Calculated properties

We ran HSE06+SOC on conduction electrons in perovskite calcium zirconium sulfide and found that its thermopower at 600 K for a doping level of 1e+18 cm⁻³ is -672 uV/K, its thermopower at 600 K for a doping level of 1e+19 cm⁻³ is -475 uV/K, its thermopower at 600 K for a doping level of 1e+20 cm⁻³ is -282 uV/K and its thermopower at 600 K for a doping level of 1e+21 cm⁻³ is -104 uV/K.
When the scandium titanium oxide Sc2TiO5 (Cmc2_1) is calculated with r2SCAN, the frequency of the highest phonon mode is 857 cm-1, the highest long-wavelength LO phonon frequency ωLO is 857 cm-1, the first moment of the normalized phonon density of states is 386 cm-1, the Debye temperature θD from the average phonon frequency is 740 K, the largest gap in the phonon spectrum is 0 cm-1 and the phonon zero-point energy EZP is 71.8 meV/atom.